Simulation summary

With B3LYP-D4/C-PCM with no outer waters, we obtain for aqueous [V(OH)(H2O)5]²⁺ (octahedral, triplet) a bond distance d(O–H) for the H with the most positive atomic charge of 0.972 Å, a zero-point energy correction of 360.3 kJ/mol and a V coordination number of 6. With B3LYP-D4/C-PCM with no outer waters, we obtain for [Zn(NH3)2(H2O)4]2+ in water (octahedral, singlet) a max. harmonic vib. freq. of 3836 cm⁻¹. Calculations on the aqueous reaction H3PO4 + Si(OH)3(OS(O)2(OH)) → Si(OH)3(OP(O)(OH)2) + H2SO4 (undissociated molecules at 1 mol/L in pure water, no explicit solvent) with ωB97M-V/C-PCM//B3LYP-D4 (remark: checked against only a few measurements) yield a ΔG of reaction (25 °C) of -8.7 kJ/mol. Calculations on HCl* → Cl* + H* on O-precovered Mo(110) (10.7 O/nm²) (1.12 nm² cell) with harmonic transition-state theory on r2SCAN+rVV10//rev-vdW-DF2 (remark: the same calculation in rev-vdW-DF2 missed its lab check on clean surfaces' barriers; the layer has a lower arrangement that the search missed; any barrier to entering the layer is left out; the saddle is mainly another motion than the bond's breaking) yield a log10(reaction probability per collision from the gas) at 300 °C, site blocking by the layer ignored of -0.2. With scalar-relativistic r2SCAN, we obtain for an isolated pair of neutral Cs and Re atoms (lowest electronic state found, spin-unrestricted) an expectation value of S² at a separation of 2.6 Å of 6.07, an expectation value of S² at a separation of 2.8 Å of 6.08 and an expectation value of S² at a separation of 3 Å of 6.12. With rev-vdW-DF2, we obtain for an ordered monolayer of the thiol C12H26S (R-SH → RS* + ½ H2, R = dodecyl) on bare Ir(111) surface (3.93 molecules per nm², 1 per cell) (remark: not checked against measurements; a thicker slab probably binds a little more strongly) a ΔE_rxn per molecule (vs uncoated surface + gas, negative if favourable) of -2.73 eV and a monolayer formation energy per unit area from the uncoated surface and the gas (negative if favourable) of -10.7 eV/nm². Calculations on the gas-phase reaction [NbBr5]2 → 2 NbBr5 with a collision-limit estimate on r2SCAN-D4//PBE0-D3(BJ) (remark: not checked against measurements; at the collision or kT/h limit) yield a maximum possible log10 k∞ at 200 °C, k∞ in s⁻¹ of 13.0. Calculations on Se_O at the PSF on the (11-20) plane in zinc oxide in P6_3mc, #186 (with a shift of 1/2[1-101], charge 0) with HSE06 on r2SCAN geometries (remark: not checked against measurements) yield a segregation energy at the site closest to the fault plane (negative = bound) of -0.300 eV. With rev-vdW-DF2 with HSE06 band edges, we obtain for a Sn_Al center in aluminum arsenide (with the pure elements as reservoirs) (remark: not checked against measurements) a defect formation energy E^f for a mid-gap Fermi level of 1.23 eV and a ground-state defect charge for EF − EV = Eg/2 of 1 e. Calculations on Ta-site Hf impurity at the edge dislocation (b = 1/2⟨111⟩) in tantalum in Im-3m, #229 (Burgers vector 1/2⟨111⟩, line along ⟨112⟩, glide plane (110), one defect per 8.0 Å of line) with RPBE on PBEsol geometries (remark: the same calculation in r2SCAN missed its lab check) yield a defect–dislocation interaction energy, with attraction counted as positive of 0.50 eV. With transition-state theory on optB88-vdW//r2SCAN+rVV10, we obtain for MoCl5 adsorbed on a full inhibitor layer of benzotriazole (bound by benzotriazole → C6H5N3*; 2.0 per nm²) on clean W(110) surface (1.48 nm² cell, gas at 10 Pa) (remark: not checked against measurements; with estimated vibrations) a log10 of the equilibrium fractional coverage of the molecular (non-dissociated) precursor state at 400 °C, ignoring its reactions of -0.6. With DFT (PBEsol), we obtain for the polar Pca2₁ phase of HfO2 with 6.25 cat.% Ca and compensating vacancies on 3.12% of O sites ((001) film at -2% biaxial strain, one quasi-random Hf30Ca2O62 cell) (remark: not checked against measurements) a direction-averaged clamped-strain static permittivity of 20.7, an εzz^S (static, z along the film normal) of 22.4, a mean electronic dielectric constant of 5.02, a static relative permittivity εr along the long axis a at constant strain of 18.5, a constant-strain static dielectric constant, b-axis component of 21.1 and a static dielectric constant along the polar c axis at fixed strain of 22.4. With RPBE on r2SCAN+rVV10 geometries, we obtain for an MFM capacitor at V = 0 (film: Pca21 Hf0.5Zr0.5O2 (001), both electrodes: Mo (110)) (8 cation planes thick, ordered alloy, bcc Mo strained to fit the film, abrupt single-domain model, polarization counted from cubic fluorite, with 1/6 O added for each outermost cation at its top interface, polarized away from the top interface) (remark: the same calculation in HSE06 missed its lab check) a Schottky barrier for electrons ΦBn (P away from the contact) of 1.29 eV, an n-type Schottky barrier with polarisation pointing towards the interface of 1.36 eV, a hole barrier height for polarization directed away from the interface of 2.86 eV and a Schottky barrier for holes ΦBp (P toward the contact) of 2.79 eV. Calculations on the gas-phase DEA channel CuCl(CO) + e⁻ → Cu(CO)⁻ (as loosely bound fragments) + Cl with r2SCAN-D4//ωB97X-D3(BJ) (remark: not checked against measurements; a ground state's spin is unsure) yield a thermodynamic energy threshold E_thr at 0 K of 4.65 eV. With HSE06 (relaxed in HSE06), we obtain for N_O in amorphous In-Ga-Zn-O (In:Ga:Zn = 4:1:1) (at an O site originally bonded to Ga at 2.00 Å, Zn at 2.07 Å, In at 2.27 Å, In at 2.30 Å) (remark: a learned potential made the glass; not checked against measurements, and a related check on crystals missed; one site in one model) a (-1/+1) charge transition level above the VBM of 2.19 eV. With B3LYP-D4/C-PCM, we obtain for the wet-etch step in which HF in water breaks the Ge-Si bond of the SiGe cluster model Ge(OH)2F-SiH3 (3 further explicit waters, etchant at 1 mol/L, associative path) (remark: this method missed its lab check; ωB97M-V's barriers for Ge and SiGe are far above those from measured etch rates) a ΔG(lower → upper point) at T = 25 °C using the barrier-determining pair from ωB97M-V of 201.9 kJ/mol.